YSiS3 (R-3, No. 148); DFT (r2SCAN); calculated Kane energy of the transition across the least direct gap 0.02 eV